Computed values

crystal & case & method & remark & average initial-state O 1s core-level binding energy shift relative to the same atoms in the defect-free structure [eV] \\
\hline
a-InGaZnO$_4$ (cooling rate 3 K/ps) & 13 O atoms (those within 4 Å of the defect) at an O vacancy (charge 0; the missing O was bonded to 1 In, 1 Ga and 1 Zn; nearest metals In at 1.7 Å, Zn at 2.0 Å, Ga at 2.1 Å, Zn at 2.8 Å and Ga at 3.1 Å) & DFT-r2SCAN & not checked against measurements; a learned potential made the glass; it may ionize in a larger cell & -0.06 \\